Calculated properties

Task: estimate the hybrid DFT (HSE06) result for tetragonal Y2BiO2 (I4/mmm).
Answer: bulk elastic modulus 75 GPa

Q: What does DFT (r2SCAN) give for double perovskite LiBa2O6I (remark: doubtful)?
A: The orientationally averaged effective hole mass (harmonic average) is 1.556 m_0.

Task: estimate the DFT (PBEsol) result for tetragonal CsCuC2 (P4/mmm).
Answer: imaginary refractive index (193 nm) 0.376

Task: estimate the SCAN+rVV10 result for tetragonal RuNi2Pt2Pd (P4/mmm) (+1% biaxial strain in the (001) plane).
Answer: net spin moment 0.31 μB per atom

Task: estimate the DFT (r2SCAN) result for hexagonal Ti5Si (P-62m) (at 5 GPa).
Answer: density ρ 4.744 g/cm³, mean nearest-neighbour distance 2.706 Å and shortest Ti nearest-neighbor distance 2.642 Å

Task: estimate the SevenNet-l3i5+D3(BJ) (machine-learned potential) result for triclinic Hf2ZrSnS8 (P1).
Answer: configurational energy (P2 ordering taken as zero) -0.022 meV atom⁻¹

Task: estimate the DFT (PBEsol) result for tetragonal Mg3NbAu4 (P4/mmm).
Answer: lowest zone-center optical phonon frequency (negative if imaginary) 48.26 cm⁻¹

Task: estimate the hybrid DFT (HSE06) result for orthorhombic In2B2N3P (Imm2) (on the lattice of In2B2N3As).
Answer: calculated band-gap energy 0.92 eV

Task: estimate the WC result for TiMoN (I41md) (+2% uniaxial strain along [110]).
Answer: density of states within about 0.2 eV of the Fermi energy 0.731 states/eV per atom

Task: estimate the DFT (r2SCAN) result for orthorhombic MoRuCo (Amm2).
Answer: calculated band-gap energy 0.00 eV

Task: estimate the MACE-MPA-0 (machine-learned potential) result for triclinic Ti2Ta2Ru2Co3Ni3 (P1).
Answer: lowest zone-center optical phonon frequency (negative if imaginary) 33.52 cm⁻¹

Task: estimate the DFT (PBEsol) result for rhombohedral Mg3ZnV2O8 (R-3m) (-2.4% uniaxial strain along [0001]).
Answer: atomic volume 10.3 A^3/atom